Computed values

Crystal  Theory  Ti-N bond length in the transition state (breaking bond) [angstrom]  abs(ν_imag) at the TS, rigid slab [cm^-1]  net charge on the adsorbate at the saddle point (Bader partitioning) [e]  ZPVE correction to the forward barrier height [eV]
reaction Ti(CH3CH(CH3)O)(NH3)* → Ti(CH3CH(CH3)O)* + NH3* on N/Ti-terminated TiN(100)  rev-vdW-DF2  2.71  143  0.23  -0.01